| compound | space group | functional | theoretical energy gap [eV] |
|---|---|---|---|
| Al3TaTi2 | P2/m, #10 | AM05 | 0.00 |
| HgV3 | Pm-3n, #223 | HISS | 0.00 |